Simulation summary

rutile TiO2 (P42/mnm), Ni on Ti's site, charge +2, spin 1, about Cs symmetry, nucleus: Ni with 6 O at 1.85 to 1.87 Å, part of the defect, 1.86 Å from the atom with the most spin by PBEsol on HSE06 geometries (remark: transition-metal guests' couplings missed their lab check; a lower, rearranged state exists; the ground state is unsure; not a gapped ground state in this method; the orbital term is left out, and may be large) => axial ⁶¹Ni hyperfine coupling b (A∥ = a + 2b) -4.87 MHz
A-La$_2$O$_3$, Ni replacing La, charge -2, spin 1/2, about C1 symmetry, nucleus: Ni with 3 O at 1.94 to 2.10 Å and 2 La at 3.00 to 3.02 Å, part of the defect and with the most spin by HSE06 (remark: transition-metal guests' couplings missed their lab check; the orbital term is left out, and may be large) => axial ⁶¹Ni hyperfine coupling b (A∥ = a + 2b) 75.7 MHz
zinc blende SiGe, Ni replacing Si, an ordered alloy, charge +1, spin 1/2, about C3v symmetry, nucleus: Ni with 4 Ge at 2.31 to 2.35 Å, part of the defect and with the most spin by r²SCAN on HSE06 geometries (remark: transition-metal guests' couplings missed their lab check; sensitive to the k-mesh; rough, as it's sensitive to the k-mesh; the orbital term is left out, and may be large) => axial ⁶¹Ni hyperfine coupling b (A∥ = a + 2b) -25.8 MHz
rock salt MgO, Ni replacing Mg, charge 0, spin 1, about Oh symmetry, nucleus: Ni with 6 O at 2.11 Å, part of the defect and with the most spin by PBEsol on HSE06 geometries (remark: transition-metal guests' couplings missed their lab check; the orbital term is left out, and may be large) => axial ⁶¹Ni hyperfine coupling b (A∥ = a + 2b) 0.00 MHz